Calculated properties

When MgHg4S3Te2 [#119] is calculated with r2SCAN, the formation energy from the elements is -0.36 eV per atom. When MgRh5 [#189] (under biaxial strain of +2% in the (0001) plane, other dimensions fixed) is calculated with PBEsol (remark: without LO-TO splitting), the highest phonon wavenumber at q = 0 (without LO–TO splitting) is 297 cm-1. When Sr2CuS3 [#71] is calculated with HSE06, the DOS within ~0.2 eV of E_F is 0.092 states/eV per atom. We ran HSE06 on CdBe2S2Se [#44] (uniaxially strained by +0.8% along [100]) and found that its computed energy gap is 2.74 eV. We ran SevenNet-l3i5 (machine-learned potential) on Mn4Al4SiGe3 [#107] and found that its G_Hill is 45.07 GPa, its Young's modulus (Voigt–Reuss–Hill average) is 122.2 GPa, its Γ-point frequency of the computational cell's topmost phonon branch is 384.6 cm-1, its energy relative to the composition-weighted average of MnAlGe and MnAlSi in their P4/nmm forms is 2.089 meV per atom, its ν (Hill average) is 0.356 and its longitudinal sound velocity v_l (polycrystalline) is 6.104 km/s. We ran PET-OMat-S (machine-learned potential) on PtPdTe4 [#164] and found that its single-crystal elastic constant C44 is 23.15 GPa, its ν (Hill average) is 0.291, its longitudinal sound velocity v_l (polycrystalline) is 3.182 km/s, its shear sound speed (polycrystalline) is 1.728 km/s and its θ_D from elastic constants is 194.4 K. We ran evGW0@r2SCAN on Rb2SF4Cl2 [#87] and found that its computed E_g^dir is 5.004 eV. When MoCr2Al [#225] is calculated with PET-OMat-S (machine-learned potential), the G_Hill is 103.9 GPa, the Young's modulus (Voigt–Reuss–Hill average) is 253.9 GPa, the single-crystal elastic constant C11 is 273.4 GPa, the single-crystal elastic constant C12 is 91.88 GPa, the single-crystal elastic constant C44 is 113.7 GPa and the ν (Hill average) is 0.222.